Computed values

When the reaction O-H* + SiH3Me → O-SiH2Me* + H2 (SiH3Me = methylsilane) on amorphous SiO2 surface with an OH density of 4.1 nm⁻² (1.45 nm² cell, gas at 10 Pa) is calculated with transition-state theory on r2SCAN+rVV10 (remark: not checked against measurements; one patch of a glass that a learned potential made; the slab has a lower form), the log10 of the pre-exponential of the product desorption step in s⁻¹ at 250 °C is 11.8 and the log10(k_des/s⁻¹) of the gaseous product at 250 °C is 12.3.